First-principles data

1. Sn3Ge3Se3TeS2 (Amm2): PET-OMAD-S (machine-learned potential) (remark: doubtful: the cell and its end members may not have kept one structure) energy of mixing from SnGeSeTe and SnGeSeS in the Amm2 structure 6.906 meV/atom